Calculated properties

r2SCAN+D3(BJ) gives a nanosheet of 3R-gallium selenide (1 layer thick) a cleavage energy of 0.26 J/m2.

When Co (P63/mmc) is measured, a = 2.507, c = 4.069 Å (hcp, 298 K) and the density is 8.7 g/cm³ (cast). PBE gives hcp Co (P63/mmc) a lattice constant a of 2.494 Å, a lattice constant c of 4.028 Å, a density of 9.017 g/cm³, a mean distance to the nearest neighbour of 2.476 Å and a shortest distance between two atoms of 2.476 Å.

PBEsol gives tetragonal BaZnAsF (P4/nmm) a theoretical band gap of 0.22 eV.

r2SCAN+SOC gives a neutral Pd vacancy in ThCr2Si2-type BaPd2As2 (I4/mmm) (25-atom cell) a density of states within about 0.4 eV of the Fermi level of 0.480 states/eV per atom.

PET-OMat-S+D3(BJ) (machine-learned potential) gives trigonal Al6Ga2Te2Se3S3 (P3m1) an energy of formation of -0.58 eV/atom.

PBEsol predicts that the (110) surface plane of cubic YCu2Er (Fm-3m) (thickness t = 4.8 Å) has a surface energy of 1.07 J/m2.

PBEsol predicts that the Si_P defect (next to 1 Al and 3 In) in rhombohedral InAlPAs (R3m) (site fraction 1/8) (remark: doubtful) has a theoretical widest gap near the Fermi level of 0.687 eV.

PBE predicts that La2CdSi (Amm2) has a theoretical band gap of 0.00 eV.

optB88-vdW predicts that the (110) surface plane of tetragonal CoRhAl2 (P4/mmm) (thickness t = 8.3 Å) (remark: doubtful) has a work function of 4.82 eV.

PBEsol gives the V_O (q = 0) defect (site 1 of 4) in orthorhombic W2RuIrO8 (Cmm2) (24 atoms/cell) (remark: doubtful) a density of states within about 0.4 eV of the Fermi level of 0.377 states/eV per atom.

PBE+U gives the V_Ti (q = 0) defect (site 2 of 2) in rhombohedral BST50 (R3m) (30 atoms/cell) a net spin moment of the cell of 4 μB and a largest spin moment on one atom of 0.919 μB.

r2SCAN+D3(BJ) predicts that a neutral Se vacancy (site 2 of 3) in ZrPtSe3Te (P3m1) (24-atom cell) has a mean outward shift of the defect site's first shell of neighbours of 0.106 Å and a largest shift of a host atom of 0.152 Å.

PBEsol gives BaTeO4 (I41/a) a theoretical band gap of 2.54 eV.

r2SCAN predicts that monoclinic Hf3Ti3C2N4 (Cm) has a lattice constant a of 10.41 Å, a lattice constant b of 3.134 Å and a lattice constant c of 8.887 Å.

r2SCAN predicts that the (010) surface plane of orthorhombic PtAuSn8 (C222) (thickness t = 17.6 Å) has a surface energy of 0.43 J/m2.

WC gives a nanosheet of CaBiS2F a theoretical widest gap near the Fermi level of 0.791 eV and a theoretical gap between filled and empty levels of 0.791 eV.